First-principles data

Compound  Space group  System  Method  Remark  Result
amorphous indium zinc oxide with an atomic In:Zn ratio of 1:5  -  O atom (neighbours In at 2.01 Å (which has 4 O), Zn at 2.01 Å (4 O), Zn at 2.12 Å (4 O), Zn at 2.27 Å (4 O); 2.29 Å from the defect) at an O vacancy (charge 0; the missing O was bonded to 1 In and 3 Zn; nearest metals Zn at 1.7 Å, Zn at 1.9 Å, Zn at 2.0 Å, In at 2.6 Å and Zn at 3.1 Å)  HSE06 ΔSCF on r2SCAN geometries  not checked against measurements; a learned potential made the glass; it may ionize in a larger cell  O 1s XPS binding energy shift vs. the mean over O atoms in the defect-free film -0.37 eV
amorphous Al2O3 on amorphous SiO2  -  O atom (bonded to 3 Al at 1.78 to 1.94 Å; 3.5 Å from the defect's centre; 3.7 Å into the amorphous Al2O3 from the other interface) at an O vacancy (charge 0; 4.4 Å into the amorphous Al2O3 from the interface) in a stack  HSE06 ΔSCF  atoms' shifts narrowly missed their lab check; one small model of the interface; includes a wider rearrangement of the stack; atoms move off their sites  O 1s chemical shift from the average binding energy in the bulk-like region of the amorphous Al2O3 in the absence of the defect 0.23 eV
amorphous indium gallium zinc oxide with an atomic ratio of In:Ga:Zn = 1:3:2  -  O atom (of a hydroxyl; neighbours Ga at 1.91 Å (which has 4 O), Ga at 1.94 Å (5 O); H at 0.997 Å; 1.0 Å from the defect) at interstitial H (charge +1; as a hydroxyl; nearest metals Ga at 2.4 Å, Ga at 2.5 Å, Ga at 2.5 Å, Zn at 2.6 Å and In at 3.1 Å)  HSE06 ΔSCF on r2SCAN geometries  a learned potential made the glass; without the cell's charged background, about 0.2 eV higher per unit of positive charge  O 1s XPS binding energy shift vs. the mean over O atoms in the defect-free film 2.01 eV
Si(001)–SiO2 interface  -  O atom (bonded to 1 Si at 1.62 Å and 1 Sb at 1.98 Å with an angle of 135°; bonded to the added Sb; 1.7 Å into the amorphous SiO2 from the interface) at a Si dangling bond (backed by three O) with Sb in place of the Si (charge 0; 3.0 Å into the amorphous SiO2 from the interface) in a stack  r2SCAN ΔSCF on HSE06 geometries  atoms' shifts narrowly missed their lab check; one small model of the interface  O 1s chemical shift from the average binding energy in the bulk-like region of the amorphous SiO2 in the absence of the defect -1.52 eV
amorphous Al2O3 on amorphous InGaZn4O7  -  O atom (bonded to 2 Zn at 1.97 to 2.09 Å and 1 In at 2.18 Å; 3.8 Å from the defect's centre; 6.9 Å into the amorphous InGaZn4O7 from the interface) at N on O's site with added H (charge 0; 6.8 Å into the amorphous InGaZn4O7 from the interface) in a stack  r2SCAN ΔSCF on HSE06 geometries  atoms' shifts narrowly missed their lab check; one small model of the interface; includes a wider rearrangement of the stack  O 1s chemical shift from the average binding energy in the bulk-like region of the amorphous InGaZn4O7 in the absence of the defect -0.68 eV
fluorinated monoclinic HfO2(-111), with 18.3 F per nm²  -  O atom (bonded to H and C; donating an H bond to F) of intact adsorbed CF3COOH, coverage 0.76 per nm²  r2SCAN ΔSCF on r2SCAN+rVV10 geometries  not checked against measurements; the surface is metastable, as it has a lower form; a bond of the surface opens  O 1s core-electron binding energy shift (ΔCEBE) relative to the O with bonded neighbours H and C in CF3COOH vapour -0.32 eV; initial-state term of the O 1s core-level binding-energy shift relative to O with H and C neighbours in gaseous CF3COOH 1.16 eV; final-state term of the O 1s core-level binding energy shift relative to the free CF3COOH molecule, O bonded to H and C -1.48 eV
all-amorphous ZrO2-on-SiO2 stack  -  O atom (bonded to 1 Si at 1.63 Å and 2 Zr at 2.20 to 2.26 Å; 4.5 Å from the defect's centre; 0.9 Å into the amorphous ZrO2 from the interface) at an O vacancy (charge 0; 3.1 Å into the amorphous SiO2 from the interface) in a stack  HSE06 ΔSCF  atoms' shifts narrowly missed their lab check; one small model of the interface  O 1s chemical shift relative to the same atom in the absence of the defect -0.04 eV
amorphous indium gallium oxide with an atomic In:Ga ratio of 2:1  -  O atom (neighbours Ga at 2.00 Å (which has 4 O), Ga at 2.01 Å (6 O), In at 2.18 Å (5 O), In at 2.22 Å (5 O); 2.34 Å from the defect) at interstitial H (charge -1; as H on metal; nearest metals Ga at 1.8 Å, In at 1.9 Å, Ga at 2.5 Å, Ga at 2.9 Å and Ga at 3.1 Å)  r2SCAN ΔSCF  not checked against measurements; a learned potential made the glass; usually not the lowest form at this charge; without the cell's charged background, about 0.2 eV higher per unit of positive charge  O 1s XPS binding energy shift vs. the mean over O atoms in the defect-free film -0.22 eV
monoclinic zirconium dioxide  #14  Rh(Zr) center, charge -3, atom: O with 2 Zr at 2.02 to 2.14 Å and 1 Rh at 2.09 Å, 2.1 Å from the defect  r2SCAN ΔSCF  such values missed their lab check  O 1s XPS chemical shift vs. the equivalent site in the defect-free crystal -0.76 eV; O 1s core-level shift with respect to the site-averaged pristine bulk value -0.99 eV; O 1s initial-state CLS vs. the equivalent site in defect-free bulk -0.51 eV; final-state relaxation contribution to the O 1s BE shift from the perfect-lattice value at the same site -0.25 eV
all-amorphous ZrO2-on-Al2O3 stack  -  O atom (bonded to 1 H at 0.98 Å and 2 Zr at 2.21 to 2.31 Å; bonded to the added H; 5.4 Å into the amorphous ZrO2 from the interface) at interstitial H (charge +1; 5.1 Å into the amorphous ZrO2 from the interface) in a stack  HSE06 ΔSCF  atoms' shifts narrowly missed their lab check; one small model of the interface; includes a wider rearrangement of the stack  O 1s chemical shift from the average binding energy in the bulk-like region of the amorphous ZrO2 in the absence of the defect 1.37 eV
amorphous indium gallium oxide with an atomic In:Ga ratio of 1:2  -  O atom (neighbours Ga at 1.87 Å (which has 5 O), Ga at 2.10 Å (5 O), In at 2.14 Å (6 O), In at 2.26 Å (5 O); 2.49 Å from the defect) at an O vacancy with one H 2.3 Å away (charge -1; as H on metal; the missing O was bonded to 1 In and 3 Ga; the metals nearest to the vacant site are Ga at 1.6 Å, Ga at 1.7 Å, Ga at 2.3 Å, In at 2.7 Å and Ga at 3.3 Å)  LAK ΔSCF on r2SCAN geometries  not checked against measurements; a learned potential made the glass; metals trap two of the electrons, and in HSE06 such forms are almost never as stable as charge +1; without the cell's charged background, about 0.2 eV higher per unit of positive charge  O 1s XPS binding energy shift vs. the mean over O atoms in the defect-free film -0.99 eV
H_fcc/Ru(0001) at θ_H = 1  -  O atom (in a molecule with no bond to the surface; bonded to C and Hf; O-C 1.39 Å, O-Hf 1.90 Å) of intact adsorbed Hf(OMe)4, adsorption density 0.99 nm⁻²  PBEsol ΔSCF on r2SCAN+rVV10 geometries  not checked against measurements; the hole is probably overscreened in this small cell  core-level O 1s binding-energy shift (relative to O bonded to C and Hf in gaseous Hf(OMe)4, after adding the adsorbate-free surface's work function) 0.37 eV
amorphous SiO2 with a monoclinic HfO2(001) overlayer  -  O atom (bonded to 2 Si at 1.62 to 1.65 Å with an angle of 132°; 2.6 Å from the defect's centre; 6.3 Å into the amorphous SiO2 from the interface) at an O vacancy (charge 0; 4.9 Å into the amorphous SiO2 from the interface) in a stack  HSE06 ΔSCF  atoms' shifts narrowly missed their lab check; one small model of the interface  O 1s chemical shift relative to the same atom in the absence of the defect -0.23 eV
all-amorphous HfO2-on-InGa3Zn2O8 stack  -  O atom (bonded to 1 H at 1.00 Å, 1 Ga at 1.88 Å and 1 In at 2.12 Å; bonded to the added H; 2.5 Å into the amorphous InGa3Zn2O8 from the interface) at a Ga vacancy with added 2 H (charge -1; 2.9 Å into the amorphous InGa3Zn2O8 from the interface) in a stack  HSE06 ΔSCF  atoms' shifts narrowly missed their lab check; one small model of the interface; includes a wider rearrangement of the stack  O 1s chemical shift from the average binding energy in the bulk-like region of the amorphous InGa3Zn2O8 in the absence of the defect 0.81 eV
amorphous Al2O3 on amorphous InGaZnO4  -  O atom (bonded to 3 Al at 1.77 to 1.95 Å; 2.9 Å from the defect's centre; 2.7 Å into the amorphous Al2O3 from the interface) at an O vacancy with added S (charge 0; 5.3 Å into the amorphous Al2O3 from the interface) in a stack  r2SCAN ΔSCF on HSE06 geometries  atoms' shifts narrowly missed their lab check; one small model of the interface  O 1s chemical shift relative to the same atom in the absence of the defect -0.23 eV
amorphous In-Ga-Zn oxide (In:Ga:Zn = 1:2:1)  -  O atom (neighbours Ga at 1.80 Å (which has 5 O), In at 2.13 Å (5 O), In at 2.25 Å (4 O); 3.41 Å from the defect) at an O vacancy with one H 3.9 Å away (charge -1; as H on metal; the missing O was bonded to 2 Ga and 1 Zn; the metals nearest to the vacant site are Ga at 1.3 Å, Ga at 2.1 Å, In at 2.1 Å, Ga at 3.3 Å and Ga at 3.4 Å)  HSE06 ΔSCF on r2SCAN geometries  not checked against measurements; a learned potential made the glass; metals trap two of the electrons, and in HSE06 such forms are almost never as stable as charge +1; without the cell's charged background, about 0.2 eV higher per unit of positive charge  O 1s XPS binding energy shift vs. the mean over O atoms in the defect-free film -1.03 eV
hydroxyl-terminated hexagonal La2O3(0001) with a surface OH density of 10.0 nm⁻²  -  O atom (in CHO2; bonded to C, and to 2 La of the surface; accepting an H bond from O) of the adsorbed product of the step OH* + HCOOH → O2CH* + H2O, adsorption density 0.83 nm⁻²  PBEsol ΔSCF on r2SCAN+rVV10 geometries  not checked against measurements; one of several forms of this termination; the surface is metastable, as it has a lower form; the product may have lower forms; a little less sure, as it converged slowly  O 1s core-level shift (CLS) from the line of O bound to C in gas-phase HCOOH -3.06 eV
amorphous indium gallium zinc oxide with an atomic ratio of In:Ga:Zn = 5:1:3  -  O atom (of those within 4 Å) whose 1s level changes most at an O vacancy (charge +2)  HSE06 ΔSCF on r2SCAN geometries  not checked against measurements; a learned potential made the glass; without the cell's charged background, about 0.2 eV higher per unit of positive charge; some sites aren't minima in HSE06; some sites include a lasting rearrangement of the glass  ΔE_B(O 1s) relative to the O average in the defect-free film (mean of 27 sites) 0.22 eV; minimum ΔE_B(O 1s) over 27 sites, referenced to the mean for O in the defect-free film -0.78 eV; shift in O 1s core-electron binding energy (ΔCEBE) from the O average of the film without defects, maximum of 27 sites 1.11 eV; average O 1s binding energy of the 6 sites bonded to 2 In and 2 Zn minus the average for O in the defect-free film 0.46 eV; average O 1s binding energy of the 5 sites bonded to 3 In and 1 Zn minus the average for O in the defect-free film 0.41 eV
amorphous indium gallium oxide with an atomic In:Ga ratio of 1:5  -  O atom (neighbours Ga at 1.83 Å (which has 4 O), Ga at 1.92 Å (3 O), In at 2.14 Å (6 O); 3.02 Å from the defect) at an O vacancy holding one H (charge -1; as H on metal; the missing O was bonded to 1 In and 2 Ga; nearest metals Ga at 1.3 Å, Ga at 1.8 Å, In at 2.4 Å, Ga at 3.1 Å and Ga at 3.6 Å)  LAK ΔSCF on r2SCAN geometries  not checked against measurements; a learned potential made the glass; the structure isn't a minimum in HSE06; it may ionize in a larger cell; metals trap two of the electrons, and in HSE06 such forms are almost never as stable as charge +1; without the cell's charged background, about 0.2 eV higher per unit of positive charge  O 1s XPS binding energy shift vs. the mean over O atoms in the defect-free film -1.09 eV
amorphous indium gallium zinc oxide with an atomic ratio of In:Ga:Zn = 2:1:3  -  O atom (of a hydroxyl; neighbours Ga at 2.00 Å (which has 5 O), Zn at 2.04 Å (4 O), In at 2.35 Å (6 O); H at 0.974 Å; 0.97 Å from the defect) at interstitial H (charge +1; as a hydroxyl; nearest metals Ga at 2.4 Å, In at 2.5 Å, Zn at 2.6 Å, Zn at 2.7 Å and In at 3.2 Å)  r2SCAN ΔSCF  a learned potential made the glass; includes a lasting rearrangement of the glass; without the cell's charged background, about 0.2 eV higher per unit of positive charge  O 1s XPS binding energy shift vs. the mean over O atoms in the defect-free film 1.52 eV
Al2O3 (amorphous) between the (111) faces of two platinum electrodes  -  O atom (bonded to 5 Al at 1.97 to 2.13 Å; 4.7 Å into the amorphous Al2O3 from the electrode's outer plane) in a stack  LAK ΔSCF on r2SCAN geometries  atoms' shifts narrowly missed their lab check; one small model of the interface; the shift's zero is unsure by a few tenths of an eV  ΔE_B(O 1s) relative to the a-Al2O3 average taken 3–5.5 Å from the metal electrode 0.21 eV
HfO2/SiO2/Si(001)  -  O atom (bonded to 3 Hf at 1.98 to 2.16 Å; 1.6 Å from the defect's centre; 0.9 Å into the amorphous HfO2 from the SiO2/HfO2 interface nearest the channel's upper face) at an O vacancy (charge 0; 1.6 Å into the amorphous HfO2 from the SiO2/HfO2 interface nearest the channel's upper face) in a stack  r2SCAN ΔSCF on HSE06 geometries  atoms' shifts narrowly missed their lab check; one small model of the interface; atoms move off their sites; the defect has rebonded away from its first site; includes this model's interface dipole  O 1s core-level shift relative to the mean binding energy inside the defect-free amorphous SiO2 on the channel's upper face -1.55 eV
amorphous indium gallium zinc oxide with an atomic ratio of In:Ga:Zn = 1:1:2  -  O atom (neighbours Zn at 1.87 Å (which has 3 O), Zn at 2.06 Å (4 O), In at 2.23 Å (5 O), In at 2.30 Å (5 O); 3.11 Å from the defect) at an O vacancy (charge +2; the missing O was bonded to 2 In and 2 Zn; nearest metals Zn at 2.3 Å, In at 2.3 Å, In at 2.4 Å, Zn at 2.9 Å and Zn at 3.2 Å)  HSE06 ΔSCF on r2SCAN geometries  not checked against measurements; a learned potential made the glass; includes a lasting rearrangement of the glass; without the cell's charged background, about 0.2 eV higher per unit of positive charge  O 1s XPS binding energy shift vs. the mean over O atoms in the defect-free film 0.42 eV
amorphous indium gallium oxide with an atomic In:Ga ratio of 3:1  -  O atom (neighbours In at 2.10 Å (which has 5 O), In at 2.18 Å (5 O), In at 2.35 Å (5 O), In at 2.38 Å (5 O); 2.6 Å from the defect) at an O vacancy holding two H (charge 0; as two H on metals; the missing O was bonded to 4 In; nearest metals In at 2.2 Å, In at 2.2 Å, In at 2.2 Å, In at 2.4 Å and In at 3.7 Å)  LAK ΔSCF on r2SCAN geometries  not checked against measurements; a learned potential made the glass  O 1s XPS binding energy shift vs. the mean over O atoms in the defect-free film -0.08 eV